DFT results

At the optB88-vdW//rev-vdW-DF2 level, Rh(hfac)(CO)* → Rh(CO)* + hfac* on the Rh(100) surface (hfac: hexafluoroacetylacetonate) (remark: this method puts whole depositions too far uphill) shows a reaction energy (each species adsorbed separately) of 0.35 eV.